TiPd12Au3 in P4/mmm by r2SCAN -> volume 15 Å3/atom
AuGa2Te4 in P-42m by r2SCAN+rVV10 -> volume 30 Å3/atom
TlGe2Se4 in Cm by r2SCAN+rVV10 -> volume 28 Å3/atom
Sr3Cu4Si2 in C2/m by r2SCAN -> volume 21 Å3/atom
MgAuIn in F-43m by r2SCAN -> volume 22 Å3/atom
BaIn2SnBr6 in R3 by r2SCAN+rVV10 -> volume 35 Å3/atom
Sr2IrCuGa4 in Amm2 by r2SCAN -> volume 21 Å3/atom
RbInSnAs2 in C2/m by r2SCAN+rVV10 -> volume 30 Å3/atom
ZrCoSi in Cmcm by r2SCAN -> volume 15 Å3/atom
Sr2PdBi3 in Pmm2 by r2SCAN+rVV10 -> volume 32 Å3/atom
RbTi4O8 in Cm by r2SCAN+U -> volume 12 Å3/atom
VMoCr2 in P4/mmm by r2SCAN -> volume 13 Å3/atom